compound, space group, case, theory, remark, result
amorphous InGaZnO₄ with a low mass density of 5.53 g cm⁻³, -, "In atom (neighbours O at 2.06, 2.10, 2.10, 2.14, 2.20 and 2.56 Å; nearest metal Ga at 3.10 Å; 2.64 Å from the defect) at interstitial H (charge +1; as a hydroxyl; nearest metals In at 2.6 Å, In at 2.6 Å, Ga at 2.8 Å, Zn at 3.1 Å and In at 3.1 Å)", r2SCAN, "such values missed their lab check, which had only other elements; a learned potential made the glass; includes a lasting rearrangement of the glass", quadrupole coupling C_Q of ¹¹⁵In 276 MHz; field-gradient asymmetry η 0.11
"clean NiSi(010) (Pnma setting, b the shortest axis)", -, "Si atom (bonded to 3 Cl and Si; one of 2 alike) of intact adsorbed Si2Cl6, coverage 0.89 per nm²", PBEsol ΔSCF on r2SCAN+rVV10 geometries, "its lab check passed, but had no case like this; the thin slab distorts; the surface is metastable, as it has a lower form; at best metastable, as a reacted form is lower", "core-level Si 2p3/2 binding energy (from the Fermi level, calibrated to one measured line) 102.88 eV; core-level Si 2p3/2 binding-energy shift (relative to the substrate's own line) 3.11 eV"
lone Sn atom on a substrate-free pristine 1T-HfS₂ single layer, -, -, HSE06+rVV10 on r2SCAN+rVV10 geometries, the same calculation in r2SCAN+rVV10 missed its lab check; may not be converged, "binding energy (at its deepest site, against the free atom, positive if bound) 1.88 eV; energy relative to the free atom (at the transition state for passing through) 2.27 eV"
"bilayer-stepped 4H-SiC(0001̄), otherwise H-saturated", -, "reaction SiH2(g) → SiH2* (addition to dangling bonds; the Si atom bridges the two sites) at two neighbouring atoms of a step's edge (bare Si and bare Si), 2.62 nm² cell", RPBE//r2SCAN+rVV10, r2SCAN+rVV10 missed its lab check on barriers; a spin crossing wasn't calculated; the saddle may be that of another motion, activation barrier (from the adsorbed state) 0.02 eV; reverse barrier 1.58 eV
the gas-phase reaction Si(allyl)Me3 → SiMe3 + allyl, -, -, CCSD(T)//PBE0-D3(BJ), not checked against measurements; the program warned about an electronic state, bond dissociation enthalpy at 298 K 321.7 kJ/mol
PtCu₃, Pm3̄m, r2SCAN structure, LAK + Boltzmann transport with a constant mean free path, the same calculation in r2SCAN missed its lab check; the mean Hall coefficient's sign depends on the scattering that is assumed, ordinary weak-field Hall coefficient at 295 K (negative if electron-like) 0.563 ×10⁻¹⁰ m³/C
substitutional OH on the Se site in freestanding single-layer 1T-SnSe₂, -, -, rev-vdW-DF2, depends on the cell's size; not checked against measurements, "formation energy when neutral (from O2 gas, H2 gas and solid Se) -2.18 eV"
SnCl(AsH₃) + Cl⁺ + 2e⁻ channel in the electron ionization of gas-phase SnCl₂(AsH₃), -, -, PBE0-D3(BJ)//ωB97X-D3(BJ), not checked against measurements, thermochemical threshold energy at 0 K 16.91 eV
β-trisilicon tetranitride, -, "Fe incorporated on the Si sublattice, net spin 5 μB at charge -1 and 4 μB at charge -2", r2SCAN, "such barriers missed their lab check, and real ones can be far lower", classical capture barrier from the configuration-coordinate curves (electron capture at charge -1) 0.64 eV; Marcus capture barrier (electron capture at charge -1) 0.54 eV
"GaEt3 adsorbed on hydroxylated monoclinic HfO2(-111), with 2.3 terminal OH, 2.3 bridging OH and 2.3 H2O per nm²", -, "coverage 0.76 per nm², intact", r2SCAN+rVV10, a bond of the surface opens, shortest bond from adsorbate Ga to surface O 2.04 Å; largest change in Ga-C bond length on adsorption 0.044 Å
ZB gallium monoarsenide, -, "Na incorporated on the Ga sublattice, charge -2", PBEsol, its small supercell probably lowers the symmetry, distance from Na to As (the 4 nearest As) 2.59 Å
elementary step SiH₃* → SiH₂* + H* on the Si-terminated (011) surface of IrSi (axes b < a < c), -, -, harmonic transition-state theory on r2SCAN+rVV10//rev-vdW-DF2, the same calculation in rev-vdW-DF2 missed its lab check on barriers; the saddle is mainly another motion than the bond's breaking; further bonds break past the saddle, "log10 of the forward rate constant in s⁻¹ (200 °C) 7.5; log10 of the forward rate constant in s⁻¹ (300 °C) 8.4; log10 of the forward rate constant in s⁻¹ (400 °C) 9.1; log10 of the backward rate constant in s⁻¹ (300 °C, per site at unit coverages) 4.8"
"Mo (bcc) grain boundary (Σ3, twist, (110) plane) with Re solute", -, one solute atom per 0.84 nm², r2SCAN, this method missed its lab check, segregation energy from a substitutional site in bulk Mo (negative if bound) (most stable site) -0.15 eV
normal-density amorphous SiO₂ generated by bond switching, -, "one CO molecule, at one cell's bottleneck, in a ring of 7 Si and 7 O atoms, centred 2.36 Å from the nearest atom of the undisturbed glass, closest contact C to O 2.57 Å", rev-vdW-DF2 on r2SCAN+rVV10 geometries, not checked against measurements; the glass is a bond-switching model, "barrier to permeation (highest point of the easiest path through the glass, relative to the free gas) 0.54 eV; barrier to diffusion (highest point of the easiest path through the glass, relative to the lowest site) 0.80 eV"
Cu segregant at the N-terminated Ru(0001)/TiN(111) coincidence interface, -, "one solute atom per 1.01 nm², matched at 16:13 surface cells, rotated by 13.9°, TiN strained by 0.3% and 0.3%", PBEsol, "the same calculation in r2SCAN missed its lab check; an idealized interface, with no sites tried inside the TiN", Rice-Wang change in the work of separation per solute atom (negative if embrittling) (solute on the Ru fracture surface) -0.12 eV
amorphous In-Ga-Zn-O (In:Ga:Zn = 1:2:1), -, "O atom (bonded to 2 In and 1 Ga; 1.69 Å from the defect) at interstitial H (charge +1; as a hydroxyl; nearest metals Zn at 2.4 Å, Ga at 2.4 Å, In at 2.4 Å, Ga at 2.8 Å and In at 2.8 Å)", LAK on r2SCAN geometries, such values missed their lab check; a learned potential made the glass, quadrupole coupling C_Q of ¹⁷O 4.28 MHz
gaseous SiClBrI2⁺, -, "doublet, rearranged, cation of: bromochlorodiiodosilane", ωB97X-D3(BJ), -, Hirshfeld charge on the Si atom 0.29 e; Hirshfeld charge on the Cl atom 0.02 e; Hirshfeld charge on the Br atom 0.08 e; Hirshfeld charge on each I atom 0.31 e; Hirshfeld spin population on the Si atom 0.01; Hirshfeld spin population on the Cl atom 0.00
tetragonal (P42/nmc) phase of HfO₂ with cation-site V on 3.12% of cation sites and anion-site N on 1.56% of anion sites, -, "stress-free, one quasi-random Hf31VO63N cell", PBEsol, "not checked against measurements; the tetragonal cell is distorted, and is tetragonal only on average", shortest edge of the pseudocubic cell 5.048 Å; middle edge of the pseudocubic cell 5.071 Å; longest edge of the pseudocubic cell 5.190 Å
the reaction cyclo[CCHCH(O)CHCHCH]* → cyclo[CCCH(O)CHCHCH]* + H* on Ru(10-15), -, -, optB88-vdW//rev-vdW-DF2, the same calculation in rev-vdW-DF2 missed its lab check, activation barrier from the adsorbed reactant 0.35 eV
elementary step Al(CH₃)₂Cl₂* + * → Al(CH₃)₂Cl* + Cl* on θ-CuAl₂(001) with Al termination, -, -, harmonic transition-state theory on optB88-vdW//rev-vdW-DF2, the same calculation in rev-vdW-DF2 missed its lab check on barriers, "log10 of the forward rate constant in s⁻¹ (200 °C) 10.5; log10 of the forward rate constant in s⁻¹ (300 °C) 10.9; log10 of the forward rate constant in s⁻¹ (400 °C) 11.1; log10 of the backward rate constant in s⁻¹ (300 °C, per site at unit coverages) 10.4"
Si vacancy near the SiO₂/Si₀.₇₅Ge₀.₂₅(001) interface (Si₀.₇₅Ge₀.₂₅ strained to Si), -, "3.3 Å into the Si0.75Ge0.25 from interface 2, at a site bonded to 1 Ge + 3 Si, Fermi level at the VBM of Si0.75Ge0.25, against Si", HISS, one site in one model; a nearby site is lower; a lower state of another sort isn't counted; not converged with the cell's size; not checked against measurements, formation energy (charge +1) 3.71 eV
FeH(CO)₂ + CO⁺ product channel in the gas-phase dissociation of FeH(CO)₃⁺, -, -, ωB97M-V//ωB97X-D3(BJ), not checked against measurements; far from the other functionals; a ground state's spin is unsure, dissociation energy at 0 K 8.07 eV
the reaction SiBr3I* → SiBr3* + I* on Si-terminated ZrSi2(021) (axes c < a < b), -, -, harmonic transition-state theory on rev-vdW-DF2, this method missed its lab check on barriers; the saddle is mainly another motion than the bond's breaking, "log10 of the forward rate constant in s⁻¹ (200 °C) 11.6; log10 of the forward rate constant in s⁻¹ (300 °C) 11.7; log10 of the forward rate constant in s⁻¹ (400 °C) 11.8; log10 of the backward rate constant in s⁻¹ (300 °C, per site at unit coverages) -3.9; log10 of the reaction probability per collision from the gas (300 °C) 0.0"
one Rh atom on free-standing monolayer 1H-MoS2 with three empty S columns about one ring, -, -, rev-vdW-DF2 on r2SCAN+rVV10 geometries, the same calculation in r2SCAN+rVV10 missed its lab check, "binding energy (at its deepest site, against the free atom, positive if bound) 6.10 eV; energy relative to the free atom (at the transition state for passing through) -5.19 eV; energy relative to an adatom on the pristine sheet (at its deepest site) -2.81 eV; energy relative to an adatom on the pristine sheet (at the transition state for passing through) -1.90 eV"